Crystal	Symmetry	Method	Result
Ru5Si3	P63/mcm	DFT (r2SCAN)	average partial charge on ruthenium by Bader partitioning -0.45 e; average partial charge on silicon by Bader partitioning 0.76 e
orthorhombic Sc-Zr compound Sc5Zr	Amm2	DFT (r2SCAN)	average partial charge on zirconium by Bader partitioning -2.26 e